Simulation summary

* Ca2PbI6 (C2/m): r2SCAN+rVV10 (remark: without LO-TO splitting) highest phonon wavenumber at q = 0 (without LO–TO splitting) 203 cm⁻¹
* SrMgAuSi2 (F222, orthorhombic): LDA (VWN) DOS within ~0.4 eV of EF 0.241 states/eV per atom
* Sn2Si2Ge3C (Cmm2, orthorhombic): HSE12s computed E_gap 0.00 eV
* Ag5In (P-62m, hexagonal): MACE-MPA-0 (machine-learned potential) single-crystal elastic constant C44 21.18 GPa, polycrystalline Poisson's ratio ν (Hill average) 0.356, polycrystalline P-wave velocity 3.211 km/s, polycrystalline transverse sound velocity 1.518 km/s, θD from the mean sound velocity 191.7 K
* LaO2 (C2/m, monoclinic): DFT-r2SCAN (remark: without LO-TO splitting) highest phonon wavenumber at q = 0 (without LO–TO splitting) 870 cm⁻¹
* gamma-TiAl (P4/mmm), -2% uniaxial strain along [001]: optB88-vdW cell volume per atom 16.2 A^3/atom
* BeZnSi2As4 (I-4, tetragonal): DFT-PBEsol cell volume per atom 20.0 A^3/atom
* Y2AsN (P4/mmm, tetragonal), at 10 GPa: WC (remark: without LO-TO splitting) highest phonon wavenumber at q = 0 (without LO–TO splitting) 331 cm⁻¹
* AgCuAl2S4 (I-42m, tetragonal): DFT (LDA) cell volume per atom 18.8 A^3/atom
* ScAl2F9 (P-3m1, trigonal): evGW0@r2SCAN computed E_gap 12.48 eV
* NbPtGa (F-43m, cubic): DFT-PBEsol cell volume per atom 17.9 A^3/atom
* CdZn3SiO6 (R3m, rhombohedral): DFT-PBEsol average electron effective mass 0.13 m_0
* RbCrS2 (R3m), -1% biaxial strain in the (10-10) plane: MS-PBEl cell volume per atom 21.9 A^3/atom
* 1T-MnSe2 (P-3m1), +2.25% biaxial strain in the (0001) plane, other dimensions held: r2SCAN+rVV10 lowest zone-centre optic mode frequency (negative when imaginary) 136.2 cm⁻¹
* Ti3NbAl4 (Pm, monoclinic): AM05 (remark: doubtful: it includes the strain energy of another functional's geometry) excess enthalpy over a mechanical mixture of Pnma TiAl and Pnma NbAl -4.740 meV atom⁻¹
* NbTe2 (R3m, rhombohedral): vdW-DF-cx computed E_gap 0.00 eV; vs measured: NbTe2 (C2/m): band gap 0 eV (a metal, no gap)
* ordered Rb2Te0.5Se0.5S2 (Cm, monoclinic): optB88-vdW computed minimum vertical band gap 0.984 eV
* wurtzite-derived Zn2PN3, +1% uniaxial strain along [100]: DFT (LDA) E_strain 0.911 meV atom⁻¹, uniaxial stress (tension positive) 2.836 GPa
* SrMgZnGa2 (I-4m2, tetragonal), at 2 GPa: DFT-r2SCAN lowest zone-centre optic mode frequency (negative when imaginary) 99.38 cm⁻¹
* Ba2SrB2O6 (R-3m, rhombohedral): DFT (LDA) single-crystal elastic constant C13 59.98 GPa, single-crystal elastic constant C33 90.94 GPa, single-crystal elastic constant C44 24.71 GPa, polycrystalline Poisson's ratio ν (Hill average) 0.329, polycrystalline P-wave velocity 5.208 km/s, polycrystalline transverse sound velocity 2.631 km/s
* ordered Cd0.5Mg0.5S0.5Se0.5 (Cm, monoclinic): PET-OMat-S (machine-learned potential) cell volume per atom 26.4 A^3/atom
* HfTaNbAu (F-43m): SevenNet-l3i5 (machine-learned potential) single-crystal elastic constant C11 147.8 GPa, single-crystal elastic constant C12 150.4 GPa, single-crystal elastic constant C44 48.47 GPa
* SrMg3S4 (Cmmm, orthorhombic): PBEsol+D3 computed minimum vertical band gap 2.419 eV
* Cu3Au-type HfPt3, -0.75% biaxial strain in the (001) plane: DFT-r2SCAN DOS within ~0.2 eV of EF 0.056 states/eV per atom, E_strain 2.264 meV atom⁻¹, average in-plane stress (σxx + σyy)/2 (tensile > 0) -3.050 GPa
* Nb3N2 (R-3c, rhombohedral): DFT-HSE06 formation enthalpy -1.12 eV/atom
* ordered MgTe0.75Se0.25 (Pmm2, orthorhombic): PBE0 computed E_gap 3.53 eV
* Ti3LiAl2 (Cmmm, orthorhombic): HSE12s computed E_gap 0.00 eV
* PbGe3Te8 (P422, tetragonal): DFT-r2SCAN cell volume per atom 29.8 A^3/atom
* CdGaAsS (R3m, rhombohedral): DFT (LDA) average electron effective mass 0.03 m_0
* WAlO4 (Cmmm), +2% biaxial strain in the (001) plane, other dimensions held: DFT-PBEsol DOS within ~0.2 eV of EF 0.236 states/eV per atom, E_strain 14.22 meV atom⁻¹, average in-plane stress (σxx + σyy)/2 (tensile > 0) 10.91 GPa
* Mo4C3 (R3m, rhombohedral): DFT-HSE06 computed E_gap 0.00 eV
* YAl2 (P6/mmm, hexagonal), -1% biaxial strain in the (0001) plane: DFT-r2SCAN unit-cell parameter a 4.469 Å, cell length c 3.618 Å, ρ 3.791 g/cm³, average distance from each atom to its closest neighbor 2.771 Å, shortest center-to-vertex distance in the Y coordination polyhedron 3.151 Å, d_max from Y to its first coordination shell 3.618 Å; vs measured: unstrained YAl2 (Fd-3m): density 3.933 g/cm³ (X-ray density)